When rhombohedral CdSnO3 (-1.5% strain applied along the [0001] axis) is calculated with DFT (LDA), the CBM effective mass is 0.18 m_0.
We ran DFT-PBE on hexagonal WC in P-6m2 (constrained to the WN lattice) and found that its average distance from each atom to its closest neighbor is 2.205 Å and its ⟨d⟩ from the C site to its 6 NNs is 2.205 Å.
When W2Se3Te in P3m1 (P3m1 order with 24% unlike pairs) is calculated with rev-vdW-DF2, the atomic volume is 21.7 A^3/atom.
When Co7 Ge1 Si1 in P3m1 is calculated with DFT-PBEsol, the near-Fermi-level density of states (DOS, window half-width ≈ 0.2 eV) is 1.213 states/eV per atom, the spin polarization near the Fermi level is -61.55 % and the largest local spin magnetic moment μ_spin is 1.568 μB.